Calculated properties

DFT (r2SCAN) gives Pd8BiSe2 (space group P-1) a dNN(Pd–Se) of 2.44 Å and a dNN(Pd–Bi) of 2.74 Å.